Ga2Al2B3P7 (R3m)
functional: MACE-MPA-0 (machine-learned potential)
c44: 41.77 GPa
Voigt-Reuss-Hill Poisson ratio ν_VRH: 0.302
calculated Vickers hardness (empirical relation): 6.880 GPa
speed of sound (longitudinal, polycrystalline): 7.129 km s⁻¹
transverse acoustic velocity vT in polycrystalline form: 3.796 km s⁻¹
Debye temperature from elastic wave velocities: 494.9 K

Nb5Mn3 intermetallic (P4/mmm)
functional: PET-OMat-S (machine-learned potential)
c44: 61.37 GPa
Voigt-Reuss-Hill Poisson ratio ν_VRH: 0.339
speed of sound (longitudinal, polycrystalline): 5.768 km s⁻¹
transverse acoustic velocity vT in polycrystalline form: 2.846 km s⁻¹
Debye temperature from elastic wave velocities: 381.3 K

CaZrO3 (calcium zirconium oxide) (P4/mbm)
functional: MACE-MPA-0 (machine-learned potential)
c44: 80.90 GPa
Voigt-Reuss-Hill Poisson ratio ν_VRH: 0.269
speed of sound (longitudinal, polycrystalline): 7.785 km s⁻¹
transverse acoustic velocity vT in polycrystalline form: 4.376 km s⁻¹
Debye temperature from elastic wave velocities: 606.1 K

Ta3Hf3GeSi2 (P-62m)
functional: PET-OMat-S (machine-learned potential)
c44: 84.85 GPa
Voigt-Reuss-Hill Poisson ratio ν_VRH: 0.298
speed of sound (longitudinal, polycrystalline): 4.668 km s⁻¹
transverse acoustic velocity vT in polycrystalline form: 2.504 km s⁻¹
Debye temperature from elastic wave velocities: 318.5 K

MoRhCo6 intermetallic (P4/mmm)
functional: PET-OMat-S (machine-learned potential)
c44: 153.2 GPa
Voigt-Reuss-Hill Poisson ratio ν_VRH: 0.241
speed of sound (longitudinal, polycrystalline): 5.477 km s⁻¹
transverse acoustic velocity vT in polycrystalline form: 3.200 km s⁻¹
Debye temperature from elastic wave velocities: 466.3 K

Ba8LaYSe10 (P4)
functional: MACE-MPA-0 (machine-learned potential)
c44: 15.69 GPa
Voigt-Reuss-Hill Poisson ratio ν_VRH: 0.258
speed of sound (longitudinal, polycrystalline): 3.665 km s⁻¹
transverse acoustic velocity vT in polycrystalline form: 2.092 km s⁻¹
Debye temperature from elastic wave velocities: 212.5 K

potassium silver platinum fluoride KAgPtF6 (P312)
functional: PET-MAD-S 1.6 (machine-learned potential)
c44: 12.12 GPa
Voigt-Reuss-Hill Poisson ratio ν_VRH: 0.373
speed of sound (longitudinal, polycrystalline): 2.696 km s⁻¹
transverse acoustic velocity vT in polycrystalline form: 1.212 km s⁻¹
Debye temperature from elastic wave velocities: 155.4 K

NiAl5 intermetallic (P-3m1)
functional: MACE-MPA-0 (machine-learned potential)
c44: 34.85 GPa
Voigt-Reuss-Hill Poisson ratio ν_VRH: 0.342
speed of sound (longitudinal, polycrystalline): 6.154 km s⁻¹
transverse acoustic velocity vT in polycrystalline form: 3.018 km s⁻¹
Debye temperature from elastic wave velocities: 407.6 K

cesium calcium phosphide CsCaP (P4/nmm)
functional: MACE-MPA-0 (machine-learned potential)
c44: 9.03 GPa
Voigt-Reuss-Hill Poisson ratio ν_VRH: 0.291
speed of sound (longitudinal, polycrystalline): 3.745 km s⁻¹
transverse acoustic velocity vT in polycrystalline form: 2.034 km s⁻¹
Debye temperature from elastic wave velocities: 208.6 K

In2Al3N4P (I-4m2)
functional: PET-OMAD-S (machine-learned potential)
c44: 16.45 GPa
Voigt-Reuss-Hill Poisson ratio ν_VRH: 0.396
calculated Vickers hardness (empirical relation): 4.823 GPa
speed of sound (longitudinal, polycrystalline): 6.216 km s⁻¹
transverse acoustic velocity vT in polycrystalline form: 2.575 km s⁻¹
Debye temperature from elastic wave velocities: 362.4 K

PtCoGeSi (P4mm), lattice fixed to that of PtTiGeSi
functional: HSE06
remark: doubtful: differences from other cells or methods may come from unequal k-meshes, smearings or other settings
c44: 37.99 GPa

Ti2Cu2WRu3 intermetallic (P4mm)
functional: SevenNet-0 (machine-learned potential)
c44: 59.42 GPa
Voigt-Reuss-Hill Poisson ratio ν_VRH: 0.413
speed of sound (longitudinal, polycrystalline): 5.072 km s⁻¹
transverse acoustic velocity vT in polycrystalline form: 1.954 km s⁻¹
Debye temperature from elastic wave velocities: 271.4 K